Calculated properties

AlCo3Zr2 (space group P4_332, cubic) by r2SCAN meta-GGA → calculated density 7.29 g/cm³, energy relative to competing phases 118 meV per atom, cohesion energy 5.19 eV/atom, electronic DOS g(E_F) 0.80 per eV per atom